At the PBEsol+DMFT level, Ti3Se (Pm-3n, no. 223) shows a largest lasting moment of a d shell in the paramagnet of 0.256 μB, a largest instantaneous moment of a d shell of 1.678 μB and a mass enhancement of the quasiparticles of 1.255.
At the PBEsol+DMFT level, La3Ni2N3P2 (I4/mmm, no. 139) shows a largest lasting moment of a d shell in the paramagnet of 0.018 μB and a largest instantaneous moment of a d shell of 0.782 μB.
At the PBEsol+DMFT level, NiCu (I4_1/amd, no. 141) shows a largest lasting moment of a d shell in the paramagnet of 0.252 μB, a largest instantaneous moment of a d shell of 0.993 μB and a mass enhancement of the quasiparticles of 1.954.
According to PBEsol+DMFT, SrCoNi2 (R-3m, no. 166) has a largest lasting moment of a d shell in the paramagnet of 1.206 μB, a largest instantaneous moment of a d shell of 1.680 μB and a mass enhancement of the quasiparticles of 3.647.